Simulation summary

Li₂S₄ScTa (#10) / PET-OMAD-S (machine-learned potential) / cell volume per atom: 16.3 Å^3/atom
CdRh2O4 (Fd-3m) / DFT-r2SCAN / cell volume per atom: 12.2 Å^3/atom